Simulation summary

At the DFT (LDA) level, orthorhombic Al3B5N8 in Pmm2 (external pressure of 1 GPa) shows a CBM effective mass of 0.75 m₀.

At the rev-vdW-DF2 level, cubic Pt2ZnSn in F-43m shows a wavenumber of the lowest-lying optical phonon at the Brillouin zone centre (negative if imaginary) of 77.54 cm-1.

At the PET-MAD-S 1.6 (machine-learned potential) level, orthorhombic Cd7S2Se5 in Immm (Immm-type order, 48% pairs of dissimilar atoms) shows a ΔE_f of -0.68 eV/atom.

At the DFT (r2SCAN) level, cubic MgGe2TeO6 in Fm-3m shows a calculated energy gap of 2.47 eV.

According to SevenNet-l3i5 (machine-learned potential), tetragonal cadmium metatantalate (CdTa2O6) in P42/mnm has a wavenumber of the lowest-lying optical phonon at the Brillouin zone centre (negative if imaginary) of 39.43 cm-1.

According to PET-OMat-S (machine-learned potential), rhombohedral ZrMoMn2Ru4 in R-3m (under biaxial strain of +0.75% in the (0001) plane) has a ΔE vs. the undeformed cell of 1.932 meV per atom and a mean in-plane stress (negative in compression) of 2.724 GPa.

At the PBE+U level, monoclinic GdAsP2 in C2/m shows a maximum local spin moment of 6.920 μ_B.

According to DFT (PBEsol), rhombohedral Nb5Al2C3 in R-3m (under biaxial strain of +1.5% in the (0001) plane) has a DOS within ~0.2 eV of E_F of 0.338 states/eV per atom and a mean in-plane stress (negative in compression) of 5.370 GPa.

According to GLLB-SC, cubic CsSnBr3 in Pm-3m has a harmonic mean of the directional hole effective masses of 0.085 m₀.

According to MACE-MPA-0 (machine-learned potential), Ba2RuSnO6 in P4/mmm has an average volume per atom of 14.1 Å³/atom.

At the DFT (PBE) level, SrBeS4 in P21/c shows an average Sr-site bond length (6 nearest neighbors) of 2.988 Å.

At the DFT (r2SCAN) level, rhombohedral Sr3CrAlO6 in R-3c shows a maximum local spin moment of 2.820 μ_B.